First-principles data

ωB97X-D3(BJ) run on gas-phase abstraction Rh(C2H4)2(acac) + H → Rh(CH3C(O)CHC(CH2)O)(C2H4)2 + H2, acac: acetylacetonate finished: Hirshfeld atomic charge of rhodium in product 1 = 0.36 e, r(H-H) for the newly formed bond in product 2 = 0.76 Å, Mayer bond order (MBO) of the H–H bond formed in the second product = 1.00